Computed values

r²SCAN with semicore states predicts that a Zn atom (bonded to 5 O at 1.97 to 2.44 Å) in amorphous Ga-Zn oxide (Ga:Zn = 1:5) (defect-free, quenched sample 7) (remark: such values missed their lab check; a learned potential made the glass) has a zinc-67 quadrupolar coupling C_Q of 7.0 MHz. r2SCAN gives a Zn atom (neighbours O at 1.83, 1.92 and 1.93 Å; nearest metal Zn at 2.78 Å; 2.28 Å from the defect) at an O vacancy (charge +2; the missing O was bonded to 1 In and 3 Zn; nearest metals Zn at 2.3 Å, In at 2.4 Å, Zn at 2.8 Å, Zn at 2.9 Å and Zn at 3.0 Å) in amorphous In-Zn oxide (In:Zn = 1:2) (remark: such values missed their lab check; a learned potential made the glass) a zinc-67 quadrupolar coupling C_Q of 55.2 MHz and an asymmetry parameter of the nuclear quadrupole interaction of 0.41. HSE06 on r²SCAN geometries predicts that a Zn atom (bonded to 4 O and 1 H; to 4 O without the defect; 1.89 Å from the defect) at an O vacancy with one H 3.5 Å away (charge -1; as H on metal; the missing O was bonded to 1 In and 3 Zn; the metals nearest to the vacant site are In at 1.6 Å, Zn at 1.9 Å, Zn at 2.6 Å, Zn at 2.6 Å and Zn at 3.0 Å) in a-InZnO (In:Zn = 1:5) (remark: such values missed their lab check; a learned potential made the glass; metals trap two of the electrons, and in HSE06 such forms are almost never as stable as charge +1; includes a lasting rearrangement of the glass) has a zinc-67 quadrupolar coupling C_Q of 14.6 MHz. r2SCAN gives a Zn atom (bonded to 4 O; 3.94 Å from the defect) at an O vacancy with one H 4.1 Å away (charge -1; as H on metal; the missing O was bonded to 1 In and 3 Zn; the metals nearest to the vacant site are In at 1.4 Å, Zn at 1.8 Å, Zn at 2.1 Å, Zn at 2.7 Å and Zn at 3.3 Å) in a-InZnO (In:Zn = 1:3) (remark: such values missed their lab check; a learned potential made the glass; it may ionize in a larger cell; metals trap two of the electrons, and in HSE06 such forms are almost never as stable as charge +1) a zinc-67 quadrupolar coupling C_Q of 16.2 MHz and an asymmetry parameter of the nuclear quadrupole interaction of 0.40. HSE06 on r²SCAN geometries predicts that a Zn atom (bonded to 4 O; 2.85 Å from the defect) at interstitial H (charge +1; as a hydroxyl; nearest metals Zn at 2.3 Å, Zn at 2.4 Å, Zn at 2.5 Å, Ga at 2.8 Å and Zn at 2.8 Å) in a-InGaZnO (In:Ga:Zn = 1:3:6) (remark: such values missed their lab check; a learned potential made the glass; the sign means little, as η is near 1) has a zinc-67 quadrupolar coupling C_Q of -24.4 MHz. r2SCAN predicts that a Zn atom (bonded to 4 O; 3.96 Å from the defect) at an O vacancy holding two H (charge 0; as two H on metals; the missing O was bonded to 3 In; nearest metals In at 2.0 Å, In at 2.3 Å, In at 2.5 Å, Zn at 2.9 Å and In at 3.4 Å) in a-InZnO (In:Zn = 5:1) (remark: such values missed their lab check; a learned potential made the glass) has a zinc-67 quadrupolar coupling C_Q of 21.3 MHz and an asymmetry parameter of the nuclear quadrupole interaction of 0.54. r²SCAN with semicore states predicts that a Zn atom (bonded to 5 O at 1.89 to 2.27 Å) in a-InZnO (In:Zn = 2:1) (defect-free, melt-quenched sample 6) (remark: such values missed their lab check; a learned potential made the glass) has a zinc-67 quadrupolar coupling C_Q of -27.6 MHz. r2SCAN predicts that a Zn atom (bonded to 4 O; 3.65 Å from the defect) at an O vacancy (charge +2; the missing O was bonded to 2 Ga and 1 Zn; nearest metals Zn at 2.1 Å, Ga at 2.3 Å, Ga at 2.9 Å, Ga at 3.0 Å and Zn at 3.7 Å) in a-InGaZnO (In:Ga:Zn = 1:2:1) (remark: such values missed their lab check; a learned potential made the glass) has a zinc-67 quadrupolar coupling C_Q of -23.2 MHz and an asymmetry parameter of the nuclear quadrupole interaction of 0.70. LAK on r²SCAN geometries gives a Zn atom (bonded to 4 O; 2.99 Å from the defect) at interstitial H (charge +1; as a hydroxyl; nearest metals Ga at 2.5 Å, In at 2.6 Å, In at 2.7 Å, Ga at 2.9 Å and Zn at 3.0 Å) in amorphous In-Ga-Zn oxide (In:Ga:Zn = 1:1:2) (remark: such values missed their lab check; a learned potential made the glass) a zinc-67 quadrupolar coupling C_Q of -11.3 MHz. r2SCAN gives a Zn atom (bonded to 4 O; 3.99 Å from the defect) at interstitial H (charge -1; as H on metal; nearest metals Zn at 1.6 Å, Ga at 2.1 Å, Ga at 2.4 Å, Zn at 3.0 Å and Zn at 3.1 Å) in amorphous Ga-Zn oxide (Ga:Zn = 1:1) (remark: such values missed their lab check; a learned potential made the glass; usually not the lowest form at this charge) a zinc-67 quadrupolar coupling C_Q of -22.2 MHz and an asymmetry parameter of the nuclear quadrupole interaction of 0.25. HSE06 on r²SCAN geometries gives a Zn atom (bonded to 5 O; to 6 O without the defect; 2.62 Å from the defect) at an O vacancy with one H 4.2 Å away (charge -1; as H on metal; the missing O was bonded to 1 In and 3 Zn; the metals nearest to the vacant site are Ga at 1.5 Å, In at 1.8 Å, Zn at 2.5 Å, Zn at 2.6 Å and Zn at 3.3 Å) in a-InGaZnO (In:Ga:Zn = 1:1:4) (remark: such values missed their lab check; a learned potential made the glass; metals trap two of the electrons, and in HSE06 such forms are almost never as stable as charge +1) a zinc-67 quadrupolar coupling C_Q of 20.0 MHz. r2SCAN predicts that a Zn atom (bonded to 4 O; 3.29 Å from the defect) at an O vacancy holding one H (charge -1; as H on metal; the missing O was bonded to 1 Ga and 3 Zn; nearest metals Zn at 1.7 Å, Ga at 2.1 Å, Zn at 2.5 Å, Zn at 2.8 Å and In at 2.8 Å) in a-InGaZnO (In:Ga:Zn = 2:1:2) (remark: such values missed their lab check; a learned potential made the glass; it may ionize in a larger cell; metals trap two of the electrons, and in HSE06 such forms are almost never as stable as charge +1) has a zinc-67 quadrupolar coupling C_Q of -22.3 MHz and an asymmetry parameter of the nuclear quadrupole interaction of 0.48. HSE06 on r²SCAN geometries predicts that a Zn atom (bonded to 4 O; 3.70 Å from the defect) at an O vacancy (charge +2; the missing O was bonded to 1 Ga and 2 Zn; nearest metals Zn at 2.2 Å, Ga at 2.7 Å, Zn at 2.8 Å, Zn at 3.0 Å and Ga at 3.5 Å) in a-InGaZnO₄ (cooling rate 3 K/ps) (remark: such values missed their lab check; a learned potential made the glass; includes a lasting rearrangement of the glass) has a zinc-67 quadrupolar coupling C_Q of 30.3 MHz. r²SCAN with semicore states predicts that a Zn atom (bonded to 4 O at 1.96 to 2.00 Å) (the lower in coupling of 2 such) in a-InZnO (In:Zn = 1:1) (defect-free, melt-quenched sample 6) (remark: such values missed their lab check; a learned potential made the glass) has a zinc-67 quadrupolar coupling C_Q of 20.2 MHz. r2SCAN predicts that a Zn atom (bonded to 4 O; 3.76 Å from the defect) at an O vacancy holding one H (charge -1; as H on metal; the missing O was bonded to 3 In; nearest metals In at 2.1 Å, In at 2.6 Å, In at 2.6 Å, Ga at 2.6 Å and Ga at 3.1 Å) in a-InGaZnO (In:Ga:Zn = 2:1:3) (remark: such values missed their lab check; a learned potential made the glass; the structure isn't a minimum in HSE06; it may ionize in a larger cell; metals trap two of the electrons, and in HSE06 such forms are almost never as stable as charge +1) has a zinc-67 quadrupolar coupling C_Q of 15.0 MHz and an asymmetry parameter of the nuclear quadrupole interaction of 0.53. r2SCAN gives a Zn atom (bonded to 5 O; 2.84 Å from the defect) at interstitial H (charge -1; as a hydroxyl; nearest metals Ga at 2.4 Å, Zn at 2.5 Å, In at 2.6 Å, Zn at 2.8 Å and Zn at 2.8 Å) in a-InGaZnO (In:Ga:Zn = 1:3:2) (remark: such values missed their lab check; a learned potential made the glass; metals trap two of the electrons, and in HSE06 such forms are almost never as stable as charge +1) a zinc-67 quadrupolar coupling C_Q of -20.5 MHz and an asymmetry parameter of the nuclear quadrupole interaction of 0.66. LAK on r²SCAN geometries predicts that a Zn atom (bonded to 4 O; 2.56 Å from the defect) at interstitial H (charge +1; as a hydroxyl; nearest metals Ga at 2.4 Å, Zn at 2.6 Å, Ga at 2.6 Å, Zn at 3.1 Å and Ga at 3.1 Å) in amorphous Ga-Zn oxide (Ga:Zn = 5:1) (remark: such values missed their lab check; a learned potential made the glass; includes a lasting rearrangement of the glass) has a zinc-67 quadrupolar coupling C_Q of 22.0 MHz. HSE06 on r²SCAN geometries gives a Zn atom (neighbours O at 1.83, 1.93 and 1.95 Å; nearest metal Zn at 2.93 Å; 2.17 Å from the defect) at an O vacancy (charge +2; the missing O was bonded to 2 Ga and 1 Zn; nearest metals Zn at 2.2 Å, Ga at 2.9 Å, Ga at 3.4 Å, Ga at 3.4 Å and Zn at 3.4 Å) in amorphous Ga-Zn oxide (Ga:Zn = 2:1) (remark: such values missed their lab check; a learned potential made the glass; includes a lasting rearrangement of the glass) a zinc-67 quadrupolar coupling C_Q of 53.6 MHz and an asymmetry parameter of the nuclear quadrupole interaction of 0.33. LAK on r²SCAN geometries predicts that a Zn atom (bonded to 4 O at 1.87 to 2.06 Å) in amorphous In-Ga-Zn oxide (In:Ga:Zn = 3:1:1) (defect-free, quenched sample 5) (remark: such values missed their lab check; a learned potential made the glass) has a zinc-67 quadrupolar coupling C_Q of 30.4 MHz. HSE06 on r²SCAN geometries gives a Zn atom (neighbours O at 1.95, 1.97 and 2.00 Å; H at 1.64 Å; nearest metal Zn at 3.12 Å; 1.64 Å from the defect) at two interstitial H from a split H2 (charge 0; as one H on metal and a hydroxyl; the metals nearest to either H are Zn at 1.6 Å, Zn at 1.9 Å, Ga at 2.3 Å, Zn at 2.5 Å and In at 2.7 Å) in a-InGaZnO (In:Ga:Zn = 3:1:2) (remark: such values missed their lab check; a learned potential made the glass; includes a lasting rearrangement of the glass; the sign means little, as η is near 1) a zinc-67 quadrupolar coupling C_Q of 19.3 MHz and an asymmetry parameter of the nuclear quadrupole interaction of 0.90. LAK on r²SCAN geometries predicts that a Zn atom (bonded to 3 O; 2.56 Å from the defect) at interstitial H (charge -1; as a hydroxyl; nearest metals Ga at 2.4 Å, Zn at 2.4 Å, Zn at 2.5 Å, Zn at 2.6 Å and Zn at 2.7 Å) in amorphous Ga-Zn oxide (Ga:Zn = 1:2) (remark: such values missed their lab check; a learned potential made the glass; metals trap two of the electrons, and in HSE06 such forms are almost never as stable as charge +1) has a zinc-67 quadrupolar coupling C_Q of -13.2 MHz. LAK on r²SCAN geometries gives a Zn atom (bonded to 4 O; 3.58 Å from the defect) at interstitial H (charge +1; as a hydroxyl; nearest metals Zn at 2.4 Å, Ga at 2.5 Å, In at 2.7 Å, In at 2.7 Å and In at 3.0 Å) in a-InGaZnO (In:Ga:Zn = 5:1:6) (remark: such values missed their lab check; a learned potential made the glass; includes a lasting rearrangement of the glass) a zinc-67 quadrupolar coupling C_Q of 10.8 MHz.